First-principles data

| Formula | Space group | System | Theory | Remark | Result |
|---|---|---|---|---|---|
| Bi4Fe2O9 | P1 | - | r2SCAN+rVV10 | - | bulk modulus K 65 GPa |
| monoclinic CsFeO₂ | Cc | - | r2SCAN+U | - | density 4.94 g/cc; E_hull (compound itself excluded from the hull) -107 meV/atom |
| triclinic Y₂ZrGeSe₆ | P1̄ | - | HSE06+D3 | - | computed minimum direct band gap 1.08 eV; density 5.80 g/cc |
| Ti6CrFe5N2 | P4mm | (001) surface | r²SCAN | - | surface energy 1.81 J m-2 |
| monoclinic SrPtSe₂ | P2₁/m | - | r²SCAN | - | magnetization M 0.00 μB/atom |
| (210)-oriented monoclinic ZrTaCo₂ surface | P2₁/m | no spin | GGA-PBEsol | - | surface energy 2.18 J m-2 |
| K2BaMnFe2O6 | I-42d | - | r2SCAN+U | - | maximum on-site magnetic moment 3.91 μ_B; volume magnetization μ0M 0.00 T; FM stabilisation energy against the most favourable competing order -217 meV per magnetic atom |
| rhombohedral InVO₃ | R3c | - | r2SCAN+U | - | cell volume per atom 11.3 Å3/atom |
| Ac3Fe2Ge6 | P-4m2 | - | r²SCAN | the magnetic order is undecided | maximum on-site magnetic moment 2.64 μ_B; volume magnetization μ0M 0.03 T; abs(P(EF)) 12 %; FM stabilisation energy against the most favourable competing order -52 meV per magnetic atom |
| orthorhombic LiAgGeO₂ | Iba2 | - | r²SCAN | - | cell volume per atom 13.5 Å3/atom |
| hexagonal CaLa₃Mg₅ | P6₃/mmc | - | r²SCAN | - | density 3.48 g/cc; E_hull (compound itself excluded from the hull) 153 meV/atom; crystal binding energy relative to isolated atoms 2.47 eV/atom; DOS at the Fermi level 0.84 per eV per atom |
| tetragonal Cu₂TaNiS₄ | P4̄2m | double counting: fixed, bands: pbesol, kelvin: 600 | PBEsol+DMFT at 600 K with a fixed double counting, paramagnetic | - | charge gap of the paramagnetic DMFT solution 0.7 eV; largest long-time local moment (z component, paramagnetic DMFT) 0.90 μ_B; max. local √⟨m_z²⟩ (DMFT) 1.08 μ_B |
| LaSbTe3 | Pnma | - | r2SCAN+rVV10 | - | density 6.69 g/cc; E_hull (compound itself excluded from the hull) 73 meV/atom; crystal binding energy relative to isolated atoms 3.86 eV/atom |
| trigonal Ag₂AlO(BO₃) | P3̄ | - | r²SCAN | - | cell volume per atom 11.2 Å3/atom |
| (0001)-oriented hexagonal MnWN₂ surface | P6₃/mmc | - | r²SCAN | - | surface energy 1.68 J m-2 |
| orthorhombic TiRuS₃ | Pna2₁ | - | r2SCAN+rVV10 | - | magnetization M 0.00 μB/atom |
| MgFeGa | Cmcm | - | r²SCAN | - | density 5.37 g/cc; E_hull (compound itself excluded from the hull) 27 meV/atom; crystal binding energy relative to isolated atoms 3.19 eV/atom; DOS at the Fermi level 0.36 per eV per atom |
| orthorhombic GaSi₃ | Pmma | - | r²SCAN | - | cell volume per atom 19.6 Å3/atom |
| orthorhombic LuSc₂V₃Ge₃ | Immm | - | r²SCAN | - | formation enthalpy -0.69 eV/atom |
| hexagonal tungsten dinitride | P6₃/mmc | - | r²SCAN | - | bulk modulus K 378 GPa |
| triclinic Ag₃Mn(NO₃)F₆ | P1 | start: HSE06 | spin-polarised G0W0 from HSE06 (with PBEsol+U's spin-orbit coupling added) | - | G0W0(HSE06) quasiparticle gap including SOC 5.03 eV; conduction band edge spin splitting (HSE06+G0W0 with SOC) 0.31 eV; separation between the CBM and the lowest empty d state in spin-orbit-corrected one-shot GW starting from HSE06 0.00 eV |
| triclinic Be₄Ni₃Al₅O₁₆ | P1 | - | HSE | - | formation enthalpy -2.51 eV/atom |
| rhombohedral AlB₃C₃ | R3̄c | - | derived from diffusion Monte Carlo on cohesion (with LDA's fixed nodes) and from the RPA on formation and cohesion (on r2SCAN's orbitals) | - | cohesive energy missed by the RPA 0.40 eV/atom |
| monoclinic SrSiH₆ | C2/c | - | r²SCAN | - | cell volume per atom 9.7 Å3/atom |
| Cr2V3S4 | Cm | - | r²SCAN | - | maximum on-site magnetic moment 3.17 μ_B; volume magnetization μ0M 0.00 T; abs(P(EF)) 0.00 % |
| (110)-oriented monoclinic HgGeSe surface | P2₁/m | - | r2SCAN+rVV10 | - | work function Φ 4.08 eV |
| triclinic Cu₃Si₃B₂ | P1̄ | - | r²SCAN | - | density 4.79 g/cc; E_hull (compound itself excluded from the hull) 124 meV/atom; crystal binding energy relative to isolated atoms 4.69 eV/atom; DOS at the Fermi level 0.22 per eV per atom |
| tetragonal Se₄O₄ | I4 | - | r2SCAN+rVV10 | - | density 3.69 g/cc; crystal binding energy relative to isolated atoms 2.97 eV/atom |
| triclinic Cu₃SnO₅ | P1 | - | r2SCAN+rVV10 | - | cell volume per atom 11.1 Å3/atom |
| triclinic CrVF₇ | P1̄ | - | r2SCAN+U+rVV10 | - | magnetization M 0.00 μB/atom |
| triclinic BaCrHfO₆ | P1̄ | - | r²SCAN | - | cell volume per atom 14.1 Å3/atom |
| tetragonal Mn₂Pd₂B | P4/mmm | - | r²SCAN | - | cell volume per atom 13.6 Å3/atom |